First-principles data

EAM (force field) gives the Pt5Pd4(010) surface (space group Immm, No. 71) (12.4 Å film) an E_surf of 2.23 J m⁻².